Calculations on CSi3 (space group P-4m2) with r2SCAN, at 300 K with vibrations yield a phonon-corrected volume V at 300 K from the r2SCAN meta-GGA of 14.80 Å^3/atom.
Calculations on CoPd5 (space group C2/m) with r²SCAN yield a density of 11.28 g/cm³, a formation energy with respect to competing phases of 14 meV atom⁻¹, an E_coh of 4.21 eV per atom and an electronic DOS g(EF) of 0.89 per eV per atom.
Calculations on Dy2Ir3Y2 (space group R-3m) with r²SCAN yield a formation enthalpy of -0.90 eV per atom.
Calculations on GeInSe3 (space group R-3) (temperature: 600, bands: hse06, carriers: electrons, doping: 19) with AMSET without the carriers' screening of phonons (r2SCAN's bands fitted to HSE06's, with spin-orbit coupling) yield a thermoelectric power from AMSET for 10¹⁹ electrons/cm³ at 600 K of -172 uV/K, a maximum n-type power factor at 600 K (AMSET) of 6.2 μW/(cm K²), a (S²σ)_max along the best-performing axis (n-type, T = 600 K, AMSET) of 7.2 μW/(cm K²), an n-type power factor anisotropy at 600 K (AMSET, best-axis peak over worst-axis value at the same doping) of 1.8 and a zT_max (n-type, 600 K, assumed κ_lat) of 0.29.
With Boltzmann equation in r2SCAN, with Se's mass set to 300, we obtain for Ho2S2Se (space group Immm) (temperature: 300, mass of: Se, mass: 300.0) an orientation-averaged phonon thermal conductivity at 300 K from the Boltzmann transport equation using r²SCAN and a modified mass for one element of 6.19 W/m-K, a lattice thermal conductivity along the most conductive direction at 300 K (BTE, r2SCAN, atomic mass of one element changed) of 7.90 W/m-K, a κ_lat along the lowest-conductivity axis (T = 300 K, BTE, r²SCAN, mass of one atomic species changed) of 4.05 W/m-K, a r2SCAN-BTE phonon thermal conductivity anisotropy factor (highest/lowest direction) at 300 K after changing the atomic mass of one element of 1.95, a mean phonon thermal conductivity of the isotopically pure crystal at 300 K from the Boltzmann transport equation in r2SCAN, with the mass of one element altered of 6.35 W/m-K and a mean relative phonon linewidth at 300 K (BTE, r2SCAN, one element's mass changed) of 1.44 %.
With r2SCAN+rVV10, we obtain for the (100) facet of Cd2OZr3 (space group P4132) a work function of 3.79 eV.
Calculations on CF-type monocalcium aluminate with HSE yield a phonon thermal conductivity along a at 300 K from the BTE with HSE06 force constants of 10.04 W/m-K, a lattice thermal conductivity along the b axis at 300 K from the Boltzmann transport equation with HSE06 of 21.46 W/m-K, a component of the lattice thermal conductivity tensor along c at 300 K (DFT-HSE06, BTE) of 9.24 W/m-K, a phonon MFP at 50% of cumulative κL at 300 K from the HSE06 Boltzmann transport equation of 20.4 nm, a direction-averaged LTC in the isotopically pure limit at 300 K (phonon BTE at the HSE06 level) of 13.73 W/m-K and a fraction of the scattering of heat-carrying phonons arising from four-phonon (4ph) processes in an HSE06 Boltzmann transport calculation at 300 K of 3.0 %.
Calculations on SrRh2B2 (space group Fddd) with r²SCAN yield a root-mean-square Fermi speed ⟨v_F²⟩^(1/2) of 4.26 10⁵ m/s, an ωp (E ∥ a) of 2.70 eV, an unscreened plasma frequency along b of 2.43 eV and a c-axis plasma frequency of 1.69 eV.
Calculations on Cu3NbSe2Te2 (space group Cmm2) with r²SCAN yield a volume of 24.6 Å^3/atom.
With r²SCAN, we obtain for the (001) surface of Ag4SbSe5 (space group I4/m) a work function of 4.84 eV.
Calculations on Te3SeO8 (space group P-1) (wavelength: 532) with HSE yield a refractive index n at 532 nm from the HSE06 band structure of 2.20 and an optical birefringence at a wavelength of 532 nm based on the HSE06 electronic structure of 0.077.
With G0W0 with the Bethe-Salpeter equation (from r2SCAN), we obtain for baddeleyite-type scandium oxyfluoride (remark: estimated for the indirect exciton, with the direct one at 6.21 eV) a calculated optical energy gap from BSE on top of G0W0 of 6.08 eV.
With r²SCAN, we obtain for AlGa5Ti4 (space group P4/m) a density of 6.04 g/cm³, a formation energy with respect to competing phases of -2 meV atom⁻¹, an E_coh of 4.16 eV per atom and an electronic DOS g(EF) of 0.52 per eV per atom.
With r2SCAN, quasi-harmonic to first order, we obtain for B2Ni5Y (space group Immm) a r²SCAN orientation-averaged coefficient of linear thermal expansion at 300 K of 10.19 10⁻⁶/K, a mean αL (r²SCAN, 300–1000 K) of 11.3 10⁻⁶/K, a Grüneisen γ (300 K, r²SCAN) of 1.77 and a r2SCAN thermal pressure coefficient at 300 K of 5.79 MPa/K.
Calculations on Ca3BiO6 (space group R-3) with r²SCAN yield a net magnetic moment μ of 0.10 μ_B/atom.
With r2SCAN+rVV10, we obtain for SrCaSn (space group Pnma) a r2SCAN-BTE phonon thermal conductivity at 300 K, maximised over all directions of 2.42 W/m-K.